{"formula": "AgCuPdGe", "sg": "F-43m, #216", "xc": "WC", "density of states within about 0.2 eV of the Fermi energy [states/eV per atom]": 0.386, "average Fermi velocity [10⁵ m/s]": 7.444}
{"formula": "PtSe", "case": "sheet, on the lattice of PtTe", "xc": "LDA", "density of states within about 0.2 eV of the Fermi energy [states/eV per atom]": 0.736}
{"formula": "ZrTiSi2", "sg": "Pmmm", "xc": "LDA", "density of states within about 0.2 eV of the Fermi energy [states/eV per atom]": 0.508, "average Fermi velocity [10⁵ m/s]": 4.706}
{"formula": "IrCo3", "sg": "Cmc21, #36", "case": "under biaxial strain of +1.6% in the (001) plane", "xc": "PBE", "density of states within about 0.2 eV of the Fermi energy [states/eV per atom]": 1.109, "near-E_F spin polarization [%]": -29.39, "highest spin magnetic moment among all atomic sites [μ_B]": 1.780, "energy difference ΔE with respect to the unstrained lattice [meV atom⁻¹]": 7.495, "mean in-plane stress (negative in compression) [GPa]": 6.491}